Simulation summary

Crystal  Symmetry  Case  Functional  Computed band gap [eV]
SnGeO<sub>4</sub>  No. 65  (001) plane strained biaxially by -2%  GW (G₀W₀@PBE)  2.9
Ga2AlP3  Imm2  -  PBE0@PBE  2.8
Ag<sub>2</sub>TaNbO<sub>6</sub>  No. 146  -  PBE0  4.2
Ru<sub>2</sub>SbS  No. 25  -  GGA-PBE  0.0